{"formula": "Fe3AgCs2F12", "sg": "C2/m, no. 12", "xc": "PBE+U", "net magnetic moment [μB/atom]": 0.28}
{"formula": "CdCaO2", "sg": "P4/mmm, no. 123", "case": "under biaxial strain of +3.6% in the (001) plane", "xc": "PET-OMAD-S (machine-learned potential)", "energy relative to the unstrained cell [meV/atom]": 22.03, "mean in-plane stress, positive in tension [GPa]": 6.784}